PBEsol run on TiSi2 [No. 70], randomly distributed substitutional W on Ti sites, 36% of Ti sites, equivalent to 11.9 per 100 total lattice sites finished: typical distance from W to the nearest W = 3.19 Å, typical distance from W to the nearest Ti = 3.16 Å, typical distance from W to the nearest Si = 2.54 Å, typical distance from Ti to the nearest Ti = 3.15 Å, typical distance from Ti to the nearest Si = 2.52 Å, typical distance from Si to the nearest Si = 2.49 Å